DFT-r2SCAN gives Ta incorporated on the Zr sublattice in tetragonal ZrGa3 [I4/mmm, tetragonal] (sublattice concentration 1/9) a DOS near E_F (about ±0.4 eV) of 0.254 states/eV per atom. DFT-PBEsol predicts that monoclinic Sc4AlGaN6 [C2/m, monoclinic] has a formation enthalpy of -1.56 eV atom⁻¹. DFT-PBE gives cubic MgZnIn4S8 [F-43m, cubic] a compression modulus of 66 GPa. DFT-PBEsol gives a neutral Be-site vacancy (12-fold site) in monoclinic Be12Ti [C2/m, monoclinic] (26-site supercell, μ_Ti at the Ti-rich limit) an E_form of 1.53 eV.